Calculated properties

r2SCAN meta-GGA predicts that ZnO (space group P6$_3$mc) (hexagonal wurtzite, hydrostatic pressure held at 8 GPa, stretched along [0001], other stresses kept at their hydrostatic values, stress and strain zeroed after pressurization) has a d(Zn–O) of the most stretched bond at tensile strain ε = 25% of 2.426 Å.